First-principles data

With DFT-HSE06, we obtain for a zinc-for-indium substitution (Zn<sub>In</sub>) in Ti-In compound Ti<sub>2</sub>In (I4/mmm) (site fraction 1/9) a mean density of states in a window of roughly ±0.4 eV centred on E<sub>F</sub> of 0.578 states/eV per atom. Calculations on a lithium-for-zinc substitution (Li<sub>Zn</sub>) in Y-Rh-Zn compound YRh<sub>2</sub>Zn<sub>3</sub> (P6/mmm) (site fraction 1/18) with DFT-r2SCAN yield a unit-cell edge length a of 5.249 Å, a lattice parameter c of 4.145 Å, an average distance from the dopant site to its 8 nearest neighbors of 2.585 Å and a volume change per atom of -0.177 %. Calculations on the (10-10) facet of Co-Pt compound CoPt<sub>2</sub> (P-62m) (d<sub>slab</sub> = 18.9 Å) with MEAM (force field) yield a γ<sub>surf</sub> of 1.82 J/m^2. With DFT (LDA), we obtain for the (001) facet of hafnium copper germanide (Hf<sub>2</sub>CuGe<sub>2</sub>) (C2/m) (d<sub>slab</sub> = 8.6 Å) (remark: doubtful: it includes the strain energy of another functional's geometry) a γ<sub>surf</sub> of 2.07 J/m^2. With SOGGA, we obtain for the Pd-Cu-Ga compound Pd<sub>2</sub>Cu<sub>3</sub>Ga<sub>8</sub> (Cmmm) a mean density of states in a window of roughly ±0.4 eV centred on E<sub>F</sub> of 0.318 states/eV per atom. With DFT-PBEsol, we obtain for a neutral vacant palladium site (Va<sub>Pd</sub>) (site 3 of 4) in Pt-Pd-Zn compound PtPd<sub>9</sub>Zn<sub>2</sub> (P4/mmm) (calculated in a cell of 48 atoms) a mean density of states in a window of roughly ±0.4 eV centred on E<sub>F</sub> of 1.101 states/eV per atom. Calculations on the (100) surface of MgCdS2 (Pna21) (10.6 Å film) with DFT-r2SCAN yield an ionisation energy of 6.46 eV. Calculations on the (110) facet of Rh-Cu compound RhCu (I4<sub>1</sub>/amd) (d<sub>slab</sub> = 11.7 Å) with DFT-PBEsol yield a workfunction of 4.75 eV. Calculations on the Ag-Al compound Ag<sub>2</sub>Al<sub>3</sub> (R-3m) with DFT-HSE06 yield a calculated band gap of 0.00 eV. With DFT-r2SCAN, we obtain for a neutral ruthenium-on-aluminum antisite defect (Ru<sub>Al</sub>) in Ti-Ru-Al compound Ti<sub>3</sub>Ru<sub>4</sub>Al (Pmmm) (calculated in a cell of 32 atoms) an average nearest-neighbor outward relaxation at the defect site of 0.005 Å and a maximum atomic displacement in the host lattice of 0.026 Å. With DFT-HSE06, we obtain for the (11-20) facet of Cr-Rh compound CrRh<sub>3</sub> (P-6m2) (d<sub>slab</sub> = 4.0 Å) (remark: doubtful: it includes the strain energy of another functional's geometry) a γ<sub>surf</sub> of 2.50 J/m^2. Calculations on the (100) facet of Y-Au-Bi compound Y<sub>2</sub>Au<sub>2</sub>Bi (P4/mbm) (d<sub>slab</sub> = 11.8 Å) with MS-PBEl yield a mean density of states in a window of roughly ±0.2 eV centred on E<sub>F</sub> of 0.639 states/eV per atom.